Computed values

Al₆GaP₃As₄ (space group Imm2, No. 44), neutral aluminum vacancy (V_Al) (site 1 of 6), 28-atom cell, μ_i = μ_i(pure element) by r2SCAN → defect formation enthalpy ΔH_f 4.51 eV
W₅Ge₄Si₆ (space group I4mm, No. 107), molybdenum atom occupying a tungsten lattice site (Mo_W) (next to 4 Ge and 6 Si), doped with 20% molybdenum by r2SCAN → unit-cell edge length a 3.256 Å, unit-cell parameter c 39.79 Å, average bond length at the dopant site (10 nearest neighbors) 2.649 Å, ΔV_atom/V_atom -0.063 %
Ba₃SSe₂ (space group C2/c, No. 15), neutral selenium self-interstitial (Seᵢ), cell size N_atoms = 36 by HSE06 → computed largest gap near E_F 2.820 eV, computed occupied-unoccupied gap 2.820 eV
RuYO₄ (space group P2₁/c, No. 14), (001) face, t_film = 3.6 Å by HSE06 (remark: doubtful: it includes the strain energy of another functional's geometry) → surface energy σ 0.80 J/m²
TiCu2Ga (space group Fm-3m), (110) surface, 4.2 Å film by r2SCAN → average nearest-neighbour interatomic distance 2.549 Å, extent of the slab's atomic coordinates along the surface normal 2.611 Å, shortest interatomic distance 2.505 Å
Mo₃W₂V₃ (space group Immm, No. 71) by HISS → computed VBM–CBM gap 0.00 eV
scandium sesquitelluride (space group R3̄, No. 148) by PBEsol (remark: doubtful: the gap is so narrow that the bands may be crossed or inverted) → computed min. direct gap 0.153 eV
AuRb₃I₂ (space group I4/mmm, No. 139), neutral hydrogen at an interstitial site (Hᵢ), cell size N_atoms = 30 by r2SCAN+D4 → total spin magnetic moment of the cell 1 μB, maximum spin magnetic moment on a single atom 0.144 μB